{"formula": "Pt3Ag", "sg": "R-3m, no. 166", "case": "(11-20) surface, 8.3 Å thick", "xc": "r²SCAN+SOC", "work function [eV]": 4.90}
{"formula": "SnSi3CGe3", "sg": "R3m, no. 160", "xc": "PET-OMat-S (machine-learned potential)", "shear modulus (Hill average) [GPa]": 52.35, "Young's modulus (Hill average) [GPa]": 128.3, "elastic constant C11 [GPa]": 154.1, "elastic constant C12 [GPa]": 42.49, "elastic constant C13 [GPa]": 34.04, "elastic constant C33 [GPa]": 172.0}